DFT results

trigonal Mg2CdZnO4 (space group P3m1), strained +2.25% in shear between [1-100] and [0001]
functional: PBE0@PBE
computed lowest direct band-gap energy E_dir: 3.139 eV

Na2FeSnO4 (space group Pmn21)
functional: PBE+U
maximum local spin moment: 3.710 μ_B